1. ordered Si₁.₅Ge₀.₅C (space group P3m1): PET-OMat-S (machine-learned potential) elastic stiffness coefficient c44 43.51 GPa
2. Ba₂YNbO₆ (barium yttrium niobate) (space group P4/mmm): SevenNet-l3i5 (machine-learned potential) elastic stiffness coefficient c44 54.63 GPa